Computed values

Task: estimate the HSE06 on r2SCAN geometries result for an O atom (bonded to 2 In and 1 Ga; 1.75 Å from the defect) at interstitial H (charge -1; as a hydroxyl; nearest metals Zn at 2.3 Å, Ga at 2.3 Å, In at 2.6 Å, In at 2.8 Å and In at 2.8 Å) in low-density a-InGaZnO$_4$ (ρ = 4.75 g/cm³) (remark: such values missed their lab check; a learned potential made the glass; it may ionize in a larger cell; metals trap two of the electrons, and in HSE06 such forms are almost never as stable as charge +1; includes a lasting rearrangement of the glass).
Answer: ¹⁷O QCC (C_Q) 4.47 MHz